DFT results

| crystal | system | method | result |
|---|---|---|---|
| open-framework Si (Si24) | +1.6% strain along [010], no Poisson relaxation | GFN1-xTB (tight binding) | lowest optical phonon at the zone centre (negative if imaginary) 48.94 cm⁻¹ |
| cubic antiperovskite Mg3NSb | under 5 GPa pressure | PBEsol | lowest optical phonon at the zone centre (negative if imaginary) 168.6 cm⁻¹; birefringence (extraordinary less ordinary index) 0.000 |